| crystal | symmetry | functional | result |
|---|---|---|---|
| SrZr5N7 | Cmcm | r2SCAN | average Bader volume of Sr 15.7 Å³; average Bader volume of Zr 11.2 Å³; average Bader volume of N 14.4 Å³ |
| BaSnI6O18 | #146 | r2SCAN | average Bader volume of Ba 25.1 Å³; average Bader volume of Sn 9.9 Å³; average Bader volume of I 16.2 Å³; average Bader volume of O 15.4 Å³ |
| GdHTe | #187 | r2SCAN | average Bader volume of Gd 17.1 Å³; average Bader volume of H 8.5 Å³; average Bader volume of Te 34.9 Å³ |
| AuPtLa2 | #26 | r2SCAN | average Bader volume of La 22.8 Å³; average Bader volume of Pt 30.2 Å³; average Bader volume of Au 29.7 Å³ |
| Au5Zr | #12 | r2SCAN | average Bader volume of Zr 12.8 Å³; average Bader volume of Au 19.3 Å³ |
| BaLi2GeSe3S | #8 | r2SCAN+rVV10 | average Bader volume of Li 4.1 Å³; average Bader volume of Ba 26.8 Å³; average Bader volume of Ge 14.2 Å³; average Bader volume of Se 37.8 Å³; average Bader volume of S 34.0 Å³ |
| Ru4Nb3Ge | #166 | r2SCAN | average Bader volume of Nb 13.1 Å³; average Bader volume of Ru 17.2 Å³; average Bader volume of Ge 13.4 Å³ |
| C16H10AgClN2O4 | #7 | r2SCAN+rVV10 | average Bader volume of Ag 19.9 Å³; average Bader volume of C 10.1 Å³; average Bader volume of O 16.7 Å³; average Bader volume of N 13.0 Å³; average Bader volume of H 5.9 Å³; average Bader volume of Cl 5.4 Å³ |
| LaMnO4 | P21/c | r2SCAN+U | average Bader volume of La 17.8 Å³; average Bader volume of Mn 7.6 Å³; average Bader volume of O 14.2 Å³ |
| PdY6Se2S3 | #12 | r2SCAN | average Bader volume of Y 15.6 Å³; average Bader volume of Pd 32.9 Å³; average Bader volume of Se 30.9 Å³; average Bader volume of S 27.7 Å³ |
| BiAu4Ag | #191 | r2SCAN | average Bader volume of Ag 16.9 Å³; average Bader volume of Au 20.2 Å³; average Bader volume of Bi 21.1 Å³ |
| Sn2NiFeTa2 | #122 | r2SCAN | average Bader volume of Ta 16.2 Å³; average Bader volume of Fe 15.2 Å³; average Bader volume of Ni 15.7 Å³; average Bader volume of Sn 20.8 Å³ |
| Tl6OsF12 | P-1 | r2SCAN | average Bader volume of Tl 28.5 Å³; average Bader volume of Os 12.3 Å³; average Bader volume of F 15.6 Å³ |
| VBi3Na4Se8 | #166 | r2SCAN+rVV10 | average Bader volume of Na 9.7 Å³; average Bader volume of Bi 23.1 Å³; average Bader volume of V 11.8 Å³; average Bader volume of Se 35.3 Å³ |
| TaNb6Mo2 | C2/m | r2SCAN | average Bader volume of Ta 17.5 Å³; average Bader volume of Nb 16.9 Å³; average Bader volume of Mo 18.9 Å³ |
| AgRbCsP | #11 | r2SCAN+rVV10 | average Bader volume of Cs 36.5 Å³; average Bader volume of Rb 28.3 Å³; average Bader volume of Ag 27.9 Å³; average Bader volume of P 35.6 Å³ |
| U2As | #11 | r2SCAN | average Bader volume of U 21.3 Å³; average Bader volume of As 23.1 Å³ |
| AgPt5Pd12 | #12 | r2SCAN | average Bader volume of Pd 14.5 Å³; average Bader volume of Pt 16.7 Å³; average Bader volume of Ag 14.4 Å³ |
| BaTlRb2Br5 | #36 | r2SCAN+rVV10 | average Bader volume of Rb 30.5 Å³; average Bader volume of Tl 34.4 Å³; average Bader volume of Ba 28.3 Å³; average Bader volume of Br 45.2 Å³ |
| InAuCa4N2 | #38 | r2SCAN | average Bader volume of Ca 14.3 Å³; average Bader volume of Au 35.2 Å³; average Bader volume of In 33.3 Å³; average Bader volume of N 20.9 Å³ |
| MgMn5TiP6O24 | #1 | r2SCAN+U | average Bader volume of Mg 4.4 Å³; average Bader volume of Mn 9.9 Å³; average Bader volume of Ti 6.8 Å³; average Bader volume of P 2.8 Å³; average Bader volume of O 15.8 Å³ |
| SnPdRuMg | #216 | r2SCAN | average Bader volume of Mg 5.2 Å³; average Bader volume of Ru 21.2 Å³; average Bader volume of Pd 19.9 Å³; average Bader volume of Sn 17.4 Å³ |
| Al2Ta2Ti3 | #166 | r2SCAN | average Bader volume of Ti 12.2 Å³; average Bader volume of Ta 22.0 Å³; average Bader volume of Al 19.2 Å³ |
| CaRb2GeI6 | #225 | r2SCAN+rVV10 | average Bader volume of Rb 35.2 Å³; average Bader volume of Ca 14.0 Å³; average Bader volume of Ge 18.1 Å³; average Bader volume of I 54.2 Å³ |
| HfK2Br2Cl4 | #12 | r2SCAN+rVV10 | average Bader volume of K 22.2 Å³; average Bader volume of Hf 11.6 Å³; average Bader volume of Br 37.3 Å³; average Bader volume of Cl 32.1 Å³ |
| C15H18ClNO | #2 | r2SCAN+rVV10 | average Bader volume of C 9.4 Å³; average Bader volume of H 6.8 Å³; average Bader volume of O 12.3 Å³; average Bader volume of N 10.3 Å³; average Bader volume of Cl 29.6 Å³ |
| Zn3MnCa2Ge4 | #115 | r2SCAN | average Bader volume of Ca 14.4 Å³; average Bader volume of Mn 15.2 Å³; average Bader volume of Zn 16.6 Å³; average Bader volume of Ge 24.4 Å³ |
| C8H10Br3Cu2NO2 | P-1 | r2SCAN+rVV10 | average Bader volume of N 10.9 Å³; average Bader volume of H 5.9 Å³; average Bader volume of Cu 14.7 Å³; average Bader volume of C 9.4 Å³; average Bader volume of O 15.1 Å³; average Bader volume of Br 35.5 Å³ |
| Al4Au2La | #62 | r2SCAN | average Bader volume of La 21.4 Å³; average Bader volume of Au 34.4 Å³; average Bader volume of Al 10.8 Å³ |
| NbZr2B6 | #191 | r2SCAN | average Bader volume of Zr 11.5 Å³; average Bader volume of Nb 12.3 Å³; average Bader volume of B 9.0 Å³ |
| Ti2PtTe6 | #162 | r2SCAN+rVV10 | average Bader volume of Pt 20.2 Å³; average Bader volume of Ti 10.9 Å³; average Bader volume of Te 35.2 Å³ |
| ZrCl3 | #193 | r2SCAN+rVV10 | average Bader volume of Zr 13.0 Å³; average Bader volume of Cl 30.4 Å³ |